Q: What does HSE06 ΔSCF on r2SCAN+rVV10 geometries give for a surface O atom (bonded to 2 Hf, and to W of the adsorbate; 0.2 Å above the adsorbate-free surface's top heavy atom) beside the adsorbed product of the step WF6 → WF5* + F* on bare monoclinic HfO2(-111) (coverage 0.76 per nm²) (remark: its lab check passed, but had no case like this; the product may have lower forms)?
A: The O 1s BE (vs. E_vac of the adsorbate-free surface, one-point calibration to experiment) is 536.38 eV and the XPS chemical shift of O 1s from the substrate component is 0.90 eV.

Task: estimate the r2SCAN ΔSCF on r2SCAN+rVV10 geometries result for a surface O atom (bonded to H and Si, and to Ga of the adsorbate; donating an H bond to O; level with the adsorbate-free surface's top heavy atom) beside intact adsorbed GaMe3 on α-quartz SiO2(10-10) bearing 7.6 vicinal Si-OH per nm² (coverage 0.76 per nm²) (remark: its lab check passed, but had no case like this).
Answer: O 1s BE (vs. E_vac of the adsorbate-free surface, one-point calibration to experiment) 538.44 eV, XPS chemical shift of O 1s from the substrate component 0.32 eV, O 1s initial-state shift vs. the substrate line 0.25 eV and relaxation contribution to the O 1s chemical shift with respect to the substrate peak 0.07 eV

Task: estimate the HSE06 ΔSCF on r2SCAN+rVV10 geometries result for a surface O atom (bonded to Si, and to Hf of the adsorbate; accepting an H bond from N; 0.1 Å above the adsorbate-free surface's top heavy atom) beside reacted Hf(NEtMe)4 (turned into C12H33HfN4 (with H from the slab, on O)) on β-Si3N4(0001) with 6.0 OH and 6.0 NH per nm² (coverage 0.67 per nm²) (remark: its lab check passed, but had no case like this; the surface is metastable, as it has a lower form; other products may be lower).
Answer: O 1s BE (vs. E_vac of the adsorbate-free surface, one-point calibration to experiment) 536.05 eV

Task: estimate the HSE06 ΔSCF on r2SCAN+rVV10 geometries result for a surface O atom (bonded to 3 Al, and to Ti of the adsorbate; level with the adsorbate-free surface's top heavy atom; O-Al 1.83 to 2.09 Å, O-adsorbate Ti 1.98 Å; one of 2 alike) beside intact adsorbed TiI4 on clean α-Al2O3(0001) surface (coverage 0.73 per nm²) (remark: its lab check passed, but had no case like this; partly dissociated, with a bond stretched by over 18%; at best metastable, as a reacted form is lower).
Answer: O 1s BE (vs. E_vac of the adsorbate-free surface, one-point calibration to experiment) 536.17 eV and XPS chemical shift of O 1s from the substrate component 0.93 eV

Task: estimate the PBEsol ΔSCF on r2SCAN+rVV10 geometries result for a surface O atom (bonded to 3 Zr, and to Cl of the adsorbate; 0.9 Å below the adsorbate-free surface's top heavy atom) beside intact adsorbed ClF3 on ZrO2(-111) (monoclinic, hydroxylated, bridging OH at 4.5 nm⁻²) (coverage 0.75 per nm²) (remark: its lab check passed, but had no case like this; at best metastable, as a reacted form is lower).
Answer: O 1s BE (vs. E_vac of the adsorbate-free surface, one-point calibration to experiment) 535.41 eV and XPS chemical shift of O 1s from the substrate component 0.58 eV

Q: What does r2SCAN ΔSCF on r2SCAN+rVV10 geometries give for a surface O atom (bonded to 5 Mg, and to Ti of the adsorbate; 0.2 Å above the adsorbate-free surface's top heavy atom) beside intact adsorbed Ti(OiPr)4 on bare MgO (100) substrate (coverage 0.57 per nm²) (remark: its lab check passed, but had no case like this)?
A: The O 1s BE (vs. E_vac of the adsorbate-free surface, one-point calibration to experiment) is 535.24 eV, the XPS chemical shift of O 1s from the substrate component is 1.37 eV, the O 1s initial-state shift vs. the substrate line is 2.01 eV and the relaxation contribution to the O 1s chemical shift with respect to the substrate peak is -0.64 eV.

Q: What does r2SCAN ΔSCF on r2SCAN+rVV10 geometries give for a surface O atom (bonded to 3 Ga, and to Al of the adsorbate; 0.1 Å above the adsorbate-free surface's top heavy atom) beside reacted AlMe2(OiPr) (split into C4H10AlO (on Ga and O) and CH3 (on Ga)) on pristine β-Ga2O3(010) (coverage 0.73 per nm²) (remark: its lab check passed, but had no case like this; the surface is metastable, as it has a lower form; other products may be lower)?
A: The O 1s BE (vs. E_vac of the adsorbate-free surface, one-point calibration to experiment) is 536.41 eV, the XPS chemical shift of O 1s from the substrate component is 0.06 eV, the O 1s initial-state shift vs. the substrate line is 0.13 eV and the relaxation contribution to the O 1s chemical shift with respect to the substrate peak is -0.07 eV.

Task: estimate the r2SCAN ΔSCF on r2SCAN+rVV10 geometries result for an O atom (in CH3O; bonded to C, and to 3 Ti of the surface) of reacted MeOH (split into CH3O (on Ti) and H (on Ti)) on bare Ti(0001) (coverage 0.84 per nm²) (remark: its lab check passed, but had no case like this; other products may be lower).
Answer: O 1s core-level binding energy (CLBE, Fermi-level reference, aligned to one measured peak) 532.43 eV

Task: estimate the r2SCAN ΔSCF on r2SCAN+rVV10 geometries result for a surface O atom (bonded to 2 Ru, and to Si of the adsorbate; 0.5 Å above the adsorbate-free surface's top heavy atom) beside intact adsorbed SiF2 on (2×2)-O/Ru(0001) (0.25 ML, hcp hollow) (coverage 0.99 per nm²) (remark: its lab check passed, but had no case like this; a bond of the surface opens).
Answer: O 1s core-level binding energy (CLBE, Fermi-level reference, aligned to one measured peak) 530.03 eV

Task: estimate the PBEsol ΔSCF on r2SCAN+rVV10 geometries result for a surface O atom (bonded to H, and to Si of the adsorbate; donating an H bond to O; 0.1 Å below the adsorbate-free surface's top heavy atom; one of 2 alike) beside reacted SiH2I2 (split into H3IO2Si (with H2O2 from the slab, with no bond to the surface), H (on Ge) and I (on Ge)) on OH/H-terminated Ge(100)-(2×1) (one of each per dimer, all OH on the same side of the dimer row) (coverage 0.78 per nm²) (remark: its lab check passed, but had no case like this; other products may be lower).
Answer: O 1s BE (vs. E_vac of the adsorbate-free surface, one-point calibration to experiment) 536.56 eV

Task: estimate the PBEsol ΔSCF on r2SCAN geometries result for an O atom (bonded to 1 Si at 1.64 Å and 2 W at 2.07 to 2.20 Å; 2.5 Å from the defect's centre; 1.6 Å into the amorphous SiO2 from the electrode's outer plane) at a W vacancy (in the electrode's outer plane) in a stack of amorphous SiO2 between W(110) electrodes with 1.8 more O per nm² (remark: atoms' shifts narrowly missed their lab check; one small model of the interface; the stack has a lower, rebuilt form; the oxide's binding energies are probably too high).
Answer: O 1s XPS peak position in binding energy (E_F = 0, calibrated to one measured peak) 531.61 eV

Task: estimate the HSE06 ΔSCF on r2SCAN+rVV10 geometries result for a surface O atom (bonded to Ga and In, and to Hf of the adsorbate; 0.3 Å below the adsorbate-free surface's top heavy atom) beside the adsorbed product of the step O-Hf(NEtMe)3* + H2O → O-Hf(NEtMe)2(OH)* + HNEtMe (earlier: Hf(NEtMe)4 binds at O-H and loses NEtMe as HNEtMe) on amorphous InGaZnO4 surface at a coverage of 6.9 OH per nm² (coverage 0.86 per nm²) (remark: its lab check passed, but had no case like this; one small patch, and a learned potential made the glass; the surface is metastable, as it has a lower form; the product may have lower forms).
Answer: O 1s BE (vs. E_vac of the adsorbate-free surface, one-point calibration to experiment) 534.95 eV and XPS chemical shift of O 1s from the substrate component 0.41 eV